Calculated properties

| crystal | system | functional | remark | log10 k_fwd (s⁻¹ per site, unit coverages) at 200 °C | log10 k_fwd (s⁻¹ per site, unit coverages) at 300 °C | log10 k_fwd (s⁻¹ per site, unit coverages) at 400 °C |
|---|---|---|---|---|---|---|
| the reaction Mo((CH3)3CN)2(N(CH3)2)2* + H* → Mo((CH3)3CN)2(N(CH3)2)* + HN(CH3)2* on Mo(110) precovered with 9.1 H per nm² | 1.75 nm² cell | harmonic transition-state theory on optB88-vdW//rev-vdW-DF2 | the same calculation in rev-vdW-DF2 missed its lab check on clean surfaces' barriers; the barrier may be too low, as DFT didn't follow the whole path; DFT didn't follow the whole path; may be too fast, as any rise to the separated fragments isn't counted | -1.3 | 1.3 | 3.2 |